Simulation summary

silver selenogallate (AgGaSe2) (space group P-4m2), uniaxial strain ∥ [110]: +2.4%
functional: HSE12
calculated smallest direct gap: 1.196 eV
observed: unstrained AgGaSe2 (chalcopyrite, I-42d): band gap 1.8 eV (298 K, direct)

Li1 Mg1 Rb1 S2 (space group I-4m2)
functional: DFT-PBEsol
static dielectric constant: 9.5

As2 Mg1 Sr2 (space group Cmc2_1)
functional: WC
volume: 28.4 Å³/atom

Ag2 Mg1 Y1 (space group Fm-3m)
functional: DFT-r2SCAN
bulk modulus: 72 GPa